Simulation summary

An Ir-on-Co substitution in L12 TiCo3 [Pm-3m, cubic] (1/24 substitution) was studied in r²SCAN (remark: doubtful), where its near-Fermi-level density of states (DOS, window half-width ≈ 0.4 eV) equals 0.729 states/eV per atom, its spin polarization near the Fermi level equals -86.41 % and its maximum atom-resolved spin moment equals 1.456 Bohr magnetons.